DFT results

Calculations on an ordered monolayer of the phosphonic acid C11H26NO3P (R-PO(OH)2 → RPO3H* + H*, R = 11-aminoundecyl, H* on a surface anion) on bare rutile SnO2(110) (4.66 molecules per nm², 2 per cell) with rev-vdW-DF2 (remark: not checked against measurements; sensitive to the slab's thickness; not every molecule is bonded to the surface; a proton has passed between the heads, so the equation gives their average form) yield a grafting energy per molecule from the vapour onto the ungrafted surface (favourable when negative) of -3.52 eV and a monolayer formation energy per unit area from the uncoated surface and the gas (negative if favourable) of -16.4 eV/nm². Calculations on an ordered monolayer of the aminosilane C14H16F17NSi (O-H* + R-SiMe2(NMe2) → O-SiMe2R* + HNMe2, R = 1H,1H,2H,2H-perfluorodecyl) on hydroxylated monoclinic HfO2(001), with 7.6 bridging OH per nm² (2.53 molecules per nm², 2 per cell) with optB88-vdW on rev-vdW-DF2 geometries (remark: not checked against measurements) yield a grafting energy per molecule from the vapour onto the ungrafted surface (favourable when negative) of -1.86 eV. With rev-vdW-DF2, we obtain for an ordered monolayer of the amine C10H6F17N (R-NH2 → RNH2*, R = 1H,1H,2H,2H-perfluorodecyl) on bare Cu(110) (2.79 molecules per nm², 1 per cell) (remark: not checked against measurements; a thicker slab binds a little more weakly) a grafting energy per molecule from the vapour onto the ungrafted surface (favourable when negative) of -1.54 eV and a monolayer formation energy per unit area from the uncoated surface and the gas (negative if favourable) of -4.3 eV/nm². Calculations on an ordered monolayer of the amine C8H19N (R-NH2 → RNH2*, R = octyl) on Ta(110) (clean surface) (5.21 molecules per nm², 2 per cell) with BEEF-vdW on rev-vdW-DF2 geometries (remark: not checked against measurements) yield a grafting energy per molecule from the vapour onto the ungrafted surface (favourable when negative) of -1.11 eV and a work function of the surface without the monolayer of 5.01 eV. Calculations on an ordered monolayer of the carboxylic acid C13H23F3O2 (R-COOH → RCOO* + H*, R = 12,12,12-trifluorododecyl, H* on a surface anion) on uncoated GaN(10-10) substrate (2.43 molecules per nm², 2 per cell) with BEEF-vdW on rev-vdW-DF2 geometries (remark: not checked against measurements) yield a grafting energy per molecule from the vapour onto the ungrafted surface (favourable when negative) of -3.94 eV. With optB88-vdW on rev-vdW-DF2 geometries, we obtain for an ordered monolayer of the aminosilane C15H35NOSi (O-H* + R-SiMe2(NMe2) → O-SiMe2R* + HNMe2, R = 11-hydroxyundecyl) on α-Al2O3(0001) (hydroxylated, 15.3 μ-OH/nm²) (2.56 molecules per nm², 2 per cell) (remark: not checked against measurements) a grafting energy per molecule from the vapour onto the ungrafted surface (favourable when negative) of -1.61 eV. Calculations on an ordered monolayer of the alkene C8H3F5 (Si-H* + R-CH=CH2 → Si-CH2CH2R*, R = pentafluorophenyl) on H-terminated Si(111) (one H per surface Si atom) (2.61 molecules per nm², 1 per cell) with r²SCAN+rVV10 on rev-vdW-DF2 geometries (remark: not checked against measurements) yield a grafting energy per molecule from the vapour onto the ungrafted surface (favourable when negative) of -1.72 eV. Calculations on an ordered monolayer of the phosphonic acid C8H19O3P (R-PO(OH)2 → RPO3* + H2, R = octyl) on Al(111) (clean surface) (3.63 molecules per nm², 1 per cell) with optB88-vdW on rev-vdW-DF2 geometries (remark: not checked against measurements; a thicker slab binds a little more weakly) yield a grafting energy per molecule from the vapour onto the ungrafted surface (favourable when negative) of -4.23 eV. Calculations on an ordered monolayer of the carboxylic acid C12H24O3 (R-COOH → RCOO* + ½ H2, R = 11-hydroxyundecyl) on Au(111) (clean surface) (3.92 molecules per nm², 2 per cell) with rev-vdW-DF2 (remark: not checked against measurements; without the herringbone reconstruction) yield a grafting energy per molecule from the vapour onto the ungrafted surface (favourable when negative) of -0.73 eV, a monolayer formation energy per unit area from the uncoated surface and the gas (negative if favourable) of -2.9 eV/nm² and a work function of the surface without the monolayer of 5.49 eV. Calculations on an ordered monolayer of the alkene C20H40 (C-H* + R-CH=CH2 → C-CH2CH2R*, R = octadecyl) on fully H-terminated diamond (111), i.e. one H atop each top-layer C (3.65 molecules per nm², 1 per cell) with rev-vdW-DF2 (remark: not checked against measurements) yield a grafting energy per molecule from the vapour onto the ungrafted surface (favourable when negative) of -1.69 eV and a monolayer formation energy per unit area from the uncoated surface and the gas (negative if favourable) of -6.2 eV/nm². Calculations on an ordered monolayer of the alcohol C10H5F17O (R-OH → RO* + H*, R = 1H,1H,2H,2H-perfluorodecyl, H* on a surface anion) on uncoated AlN(10-10) substrate (2.59 molecules per nm², 2 per cell) with rev-vdW-DF2 (remark: not checked against measurements) yield a grafting energy per molecule from the vapour onto the ungrafted surface (favourable when negative) of -3.93 eV and a monolayer formation energy per unit area from the uncoated surface and the gas (negative if favourable) of -10.2 eV/nm². With BEEF-vdW on rev-vdW-DF2 geometries, we obtain for an ordered monolayer of the thiol C8H18S (R-SH → RS* + ½ H2, R = octyl) on bare Ni(111) (4.81 molecules per nm², 1 per cell) (remark: not checked against measurements) a grafting energy per molecule from the vapour onto the ungrafted surface (favourable when negative) of -1.64 eV and a work function of the surface without the monolayer of 5.27 eV. With BEEF-vdW on rev-vdW-DF2 geometries, we obtain for an ordered monolayer of the carboxylic acid C19H38O2 (R-COOH → RCOO* + H*, R = octadecyl, H* on a surface anion) on uncoated hexagonal La2O3 (0001) (3.74 molecules per nm², 2 per cell) (remark: not checked against measurements; includes a rearrangement of the surface) a grafting energy per molecule from the vapour onto the ungrafted surface (favourable when negative) of -2.66 eV. With optB88-vdW on rev-vdW-DF2 geometries, we obtain for an ordered monolayer of the carboxylic acid C7H6O2 (R-COOH → RCOO* + H*, R = phenyl, H* on a surface anion) on bare β-Ga2O3(010) (4.37 molecules per nm², 3 per cell) (remark: not checked against measurements; the uncoated surface has a lower, rebuilt form) a grafting energy per molecule from the vapour onto the ungrafted surface (favourable when negative) of -2.93 eV. Calculations on an ordered monolayer of the amine C12H27N (R-NH2 → RNH2*, R = dodecyl) on Pt(111) (clean surface) (4.28 molecules per nm², 2 per cell) with BEEF-vdW on rev-vdW-DF2 geometries (remark: not checked against measurements) yield a grafting energy per molecule from the vapour onto the ungrafted surface (favourable when negative) of -1.23 eV and a work function of the surface without the monolayer of 5.92 eV. With r²SCAN+rVV10 on rev-vdW-DF2 geometries, we obtain for an ordered monolayer of the carboxylic acid C7H6O2 (R-COOH → RCOO* + ½ H2, R = phenyl) on Ir(111) (clean surface) (4.49 molecules per nm², 2 per cell) (remark: not checked against measurements; a thicker slab probably binds a little more strongly) a grafting energy per molecule from the vapour onto the ungrafted surface (favourable when negative) of -1.30 eV.